Simulation summary

- ordered HgSe0.75Te0.25 (P3m1, No. 156): PET-MAD-S 1.6 (machine-learned potential) lowest optical phonon at the zone centre (negative if imaginary) 16.66 cm⁻¹
- Se3 Zr1 (P2_1/m, No. 11), uniaxial strain ε = -1% along [010]: HSE06+D3(BJ) lowest optical phonon at the zone centre (negative if imaginary) 51.00 cm⁻¹
- ordered SrS0.75Se0.25 (Pm-3m, No. 221): PBEsol lowest optical phonon at the zone centre (negative if imaginary) 75.53 cm⁻¹, mean electronic relative permittivity 4.983, mean lattice thermal conductivity at 300 K 8.819 W/(m K), mean lattice thermal conductivity at 300 K with a single isotope of each element 8.936 W/(m K), long-wavelength refractive index (mean over directions) 2.232, birefringence (extraordinary less ordinary index) 0.000
- Ga1 In1 Te1 (P3m1, No. 156), under uniaxial strain of +2% in the [0001] direction, other dimensions fixed: PBEsol lowest optical phonon at the zone centre (negative if imaginary) 70.08 cm⁻¹
- L21 Co2FeAl, under uniaxial strain of -3.6% in the [001] direction, other dimensions fixed: r2SCAN lowest optical phonon at the zone centre (negative if imaginary) 269.6 cm⁻¹
- ordered PbSe0.6Te0.4 (Immm, No. 71): r2SCAN lowest optical phonon at the zone centre (negative if imaginary) -40.41 cm⁻¹
- N5 Ta3 Ti1 V1 (P3m1, No. 156): MACE-MPA-0 (machine-learned potential) lowest optical phonon at the zone centre (negative if imaginary) 43.59 cm⁻¹
- As1 Ga1 Na1 (C2/m, No. 12): LDA lowest optical phonon at the zone centre (negative if imaginary) 77.64 cm⁻¹
- Ba2 F1 O3 Sc1 (P4/nmm, No. 129): r2SCAN lowest optical phonon at the zone centre (negative if imaginary) 45.18 cm⁻¹, mean lattice thermal conductivity at 300 K 3.498 W/(m K), lattice thermal conductivity across the c axis at 300 K 4.310 W/(m K), lattice thermal conductivity along the c axis at 300 K 1.875 W/(m K), mean lattice thermal conductivity at 300 K with a single isotope of each element 3.503 W/(m K)
- Na2ZnSnSeS3 (Cm): r2SCAN lowest optical phonon at the zone centre (negative if imaginary) 64.80 cm⁻¹, mean electronic relative permittivity 4.414, long-wavelength refractive index (mean over directions) 2.101
- La2AuSb (P4/mmm): PET-OMat-S (machine-learned potential) lowest optical phonon at the zone centre (negative if imaginary) 23.09 cm⁻¹
- Ge1 La1 Pd1 (I4_1md, No. 109): PBEsol lowest optical phonon at the zone centre (negative if imaginary) 61.49 cm⁻¹
- Al1 C2 Nb2 W1 (P3m1, No. 156): PBEsol lowest optical phonon at the zone centre (negative if imaginary) 53.27 cm⁻¹
- La1 Na1 Pb1 Se1 Te2 (Cmcm, No. 63): r2SCAN lowest optical phonon at the zone centre (negative if imaginary) -43.04 cm⁻¹, mean electronic relative permittivity 9.864, long-wavelength refractive index (mean over directions) 3.141
- MgCdSeS (Pmm2), -2.25% biaxial strain in the (001) plane: r2SCAN lowest optical phonon at the zone centre (negative if imaginary) 37.41 cm⁻¹
- Ag2 Rh3 Sb1 (P-3m1, No. 164), +2.4% biaxial strain parallel to (0001): r2SCAN lowest optical phonon at the zone centre (negative if imaginary) 70.65 cm⁻¹
- ordered In0.75Ga0.25N (P-4m2, No. 115): PBEsol lowest optical phonon at the zone centre (negative if imaginary) 91.12 cm⁻¹
- Hg1 Pb1 S2 (P-4m2, No. 115): PBEsol lowest optical phonon at the zone centre (negative if imaginary) 16.98 cm⁻¹
- CuAu-type CuGaSe2: PBEsol lowest optical phonon at the zone centre (negative if imaginary) 63.24 cm⁻¹
- Ca2Zn3SSe4 (R3m): r2SCAN lowest optical phonon at the zone centre (negative if imaginary) -27.92 cm⁻¹, mean electronic relative permittivity 5.163, long-wavelength refractive index (mean over directions) 2.272
- Bi1 Ir1 Ti1 (F-43m, No. 216): PBEsol lowest optical phonon at the zone centre (negative if imaginary) 165.3 cm⁻¹, birefringence (extraordinary less ordinary index) 0.000
- La2 S1 Se2 (Immm, No. 71): PET-MAD-S 1.6+D3(BJ) (machine-learned potential) lowest optical phonon at the zone centre (negative if imaginary) 74.91 cm⁻¹, mean lattice thermal conductivity at 300 K 4.879 W/(m K), mean lattice thermal conductivity at 300 K with a single isotope of each element 4.941 W/(m K)
- Cs1 Na2 Nb1 O4 (I-42m, No. 121): r2SCAN+D3(BJ) lowest optical phonon at the zone centre (negative if imaginary) 91.81 cm⁻¹, mean electronic relative permittivity 2.865, long-wavelength refractive index (mean over directions) 1.693, birefringence (extraordinary less ordinary index) 0.018
- Cu3Ti-type Cu3Sn, +1.5% [010]/[100] shear strain: r2SCAN lowest optical phonon at the zone centre (negative if imaginary) 92.84 cm⁻¹